At the LAK on r2SCAN geometries level, a Zn atom (neighbours O at 1.84, 1.90 and 2.02 Å; nearest metal Zn at 2.88 Å; 2.37 Å from the defect) at an O vacancy (charge +2; the missing O was bonded to 1 In, 1 Ga and 1 Zn; nearest metals Zn at 2.4 Å, In at 2.5 Å, Ga at 2.7 Å, Zn at 3.0 Å and In at 3.2 Å) in reduced-density amorphous InGaZnO4 (ρ = 5.53 g cm⁻³) (remark: such values missed their lab check; a learned potential made the glass; the sign means little, as η is near 1) shows a quadrupole coupling C_Q of ⁶⁷Zn of 43.9 MHz and a field-gradient asymmetry η of 0.89.
According to ωB97M-V//r2SCAN+rVV10 with a CCSD(T) cluster correction, the reaction O-H* + butanal → O-(butanal·H)* on methylated amorphous SiO2 (a model of SiOCH), with 2.8 Si-CH3 and 1.4 OH per nm² (1.45 nm² cell) (remark: r2SCAN+rVV10 missed its lab check on barriers; one patch of a glass that a learned potential made; the slab may have a lower form) has a transition-state energy (relative to the separated reactants) of 1.04 eV.